First-principles data

| Crystal | Symmetry | Case | Method | Remark | Result |
|---|---|---|---|---|---|
| adsorbate-free ZrN(100) | - | ordered monolayer of the thiol C12H26S (R-SH → RS* + ½ H2, R = dodecyl), 4.77 molecules per square nanometre, with 1 in the computational cell | rev-vdW-DF2 | this kind of calculation missed its lab check | SAM thickness (uncoated surface's top atom to molecules' top atom, H atoms excluded) 15.7 Å |
| amorphous Ga-Zn oxide (Ga:Zn = 1:1) | - | Ga atom (bonded to 4 O; 3.75 Å from the defect) at an O vacancy with one H 2.2 Å away (charge -1; as H on metal; the missing O was bonded to 1 Ga and 3 Zn; the metals nearest to the vacant site are Ga at 1.5 Å, Zn at 1.7 Å, Zn at 1.8 Å, Zn at 2.0 Å and Ga at 3.3 Å) | r²SCAN | such values missed their lab check; a learned potential made the glass; metals trap two of the electrons; the sign means little, as η is near 1 | ⁷¹Ga quadrupole coupling constant (C_Q) 20.8 MHz; quadrupolar asymmetry parameter η_Q 1 |
| hydroxylated α-Al2O3(0001), with 15.3 bridging OH per nm² | - | reaction O-H* + LaCp3 → O-La(C5H5)2* + CpH (first ligand exchange), 1.37 nm² cell | RPBE//r2SCAN+rVV10 | not checked against measurements; a ligand has slipped in that state | E(pre-reaction complex) − E(surface) − E(gas-phase reactant) 1.00 eV |
| amorphous SiO2 surface model (OH coverage = 4.1 nm⁻²) | - | band of the C-C stretch of CH3 bonded to C (mixed with the N-C stretch of CH3 bonded to N; the higher in wavenumber of 2 such; one mode per cell) at the reacting site before the step (O)2Hf(NEtMe)2* + H2O → (O)2Hf(NEtMe)(OH)* + HNEtMe (earlier: Hf(NEtMe)4 binds at O-H and loses NEtMe as HNEtMe, then the grafted group loses NEtMe as HNEtMe to another O-H), lateral cell size 1.5 nm² | PBEsol | one small patch, and a learned potential made the glass | d_avg of the bonds involved in the stretching mode 1.516 Å |
| amorphous Y2O3 with one added Mo atom | - | charge state 0, averaged over cells | r2SCAN+rVV10 on r2SCAN geometries | not checked against measurements; a learned potential made the glass; charge or spin leaves the guest in some cells; a saddle is unconfirmed; may be too low, as a lower state was found; a lower path may be missing | overall barrier to travel 10 Å from the most stable position 4.40 eV |
| LaCl3(10-10) | - | reaction La* + 3 Cl* + HNMe2(g) → La vacancy + LaCl2(NMe2)(g) + HCl(g) at a top La atom (originally bonded to 8 Cl), 1.96 nm² cell | ωB97M-V//r2SCAN+rVV10 | r2SCAN+rVV10 missed its lab check on which materials etch | energy change of the overall reaction per etched atom 6.72 eV |
| reaction HfH(NH2)CpCl* → HfHCpCl* + NH2* on Hf/N-terminated HfN(100) | - | - | harmonic transition-state theory on r2SCAN+rVV10//rev-vdW-DF2 | the same calculation in rev-vdW-DF2 missed its lab check on barriers | log10(k_f/s⁻¹) at 200 °C 3.5; log10(k_f/s⁻¹) at 300 °C 5.1; log10(k_f/s⁻¹) at 400 °C 6.3; log10 of the backward rate constant in site⁻¹ s⁻¹ at 300 °C and unit coverages 10.9 |
| aqueous conversion of [ReO3(C2H4NO2)(H2O)] (distorted octahedral, singlet, ligand bound by 1 amine N and 1 carboxyl O) to [ReO3(C2H4NO2)] (trigonal bipyramidal, singlet, ligand bound by 1 amine N and 1 carboxyl O) | - | balanced by liquid water; ligand, in any protonation state: glycinate | LC-ωPBE-D3(BJ)/SMD//B3LYP-D4 with no outer waters | not checked against measurements | standard-state Gibbs free energy change (25 °C) 11.4 kJ mol⁻¹ |
| indium arsenide (InAs) | F-43m | (111)[11-2] shear at a constant hydrostatic pressure of 8 GPa, other stress components relaxed, stress and strain relative to the hydrostatic state | r²SCAN | - | interatomic distance of the most elongated In-As neighbor pair at 17.5% applied shear strain 2.568 Å; interatomic distance of the most elongated In-As neighbor pair at 21% applied shear strain 2.572 Å; interatomic distance of the most elongated In-As neighbor pair at 24.5% applied shear strain 2.577 Å; interatomic distance of the most elongated In-As neighbor pair at 26.2% applied shear strain 2.579 Å; interatomic distance of the most elongated In-As neighbor pair at 28% applied shear strain 2.582 Å; interatomic distance of the most elongated In-As neighbor pair at 31.5% applied shear strain 2.588 Å |
| α-PbO2 phase of TiO2 with 2 Al substituting for Ti and 2 Cl for O per 8-formula-unit cell | - | most stable of the configurations tested, unstressed | r2SCAN+rVV10 | this method missed its lab check; the α-PbO2-type cell is partly reconstructed; these methods wrongly put other TiO2 phases below rutile; the α-PbO2-type cell's phonons weren't tested | energy relative to rutile 17.1 meV per formula unit |
| scission of the Si-N bond of Si(OH)3-NHSiF3 (a Si3N4 model cluster) by OH⁻ in aqueous solution | - | 3 additional explicit H₂O, etchant at 1 mol L⁻¹, associative reaction path | B3LYP-D4/C-PCM | this method missed its lab check; ωB97M-V's Si-N barriers are far below those from measured etch rates | Gibbs free energy increase at 25 °C between the two points that define the ωB97M-V barrier 74.0 kJ mol⁻¹ |
| unmodified gold (111) | - | ordered monolayer of the alcohol C12H26O (R-OH → RO* + ½ H2, R = dodecyl), 4.58 molecules per square nanometre, with 1 in the computational cell | rev-vdW-DF2 | without the herringbone reconstruction | N_gauche in the tails 0 per cell; mean number of adsorbate–substrate bonds 2 per molecule; average adsorbate–substrate bond length d(O–Au) 2.28 Å |